## bare cubic TaN(100), distorted versus amorphous SiO2 with 4.1 OH per nm², initial uptake of tricarbonyl(1,3-cyclohexadiene)ruthenium with no inhibitor, under 10 Pa of precursor
transition-state theory on r2SCAN+rVV10 (no better than guessing on published processes) results
remark: this method missed its lab check on sticking probabilities; first steps on ideal surfaces, not a film's selectivity; one patch of a glass that a learned potential made; the limits are for a further step that takes 1 s or no time; the slab has a lower form; this approach missed its lab check on selectivity; uptake on SiO2 may be too low; uptake on TaN(100) may be too high
lower-bound estimate of the decadic logarithm of the uptake-rate ratio of TaN(100) to SiO₂ at 150 °C: 4.6
lower-bound estimate of the decadic logarithm of the uptake-rate ratio of TaN(100) to SiO₂ at 250 °C: 4.8
lower-bound estimate of the decadic logarithm of the uptake-rate ratio of TaN(100) to SiO₂ at 350 °C: 4.9
upper bound on log10(r_TaN(100)/r_SiO₂) at 150 °C: 12.4
upper bound on log10(r_TaN(100)/r_SiO₂) at 250 °C: 13.5
upper bound on log10(r_TaN(100)/r_SiO₂) at 350 °C: 12.0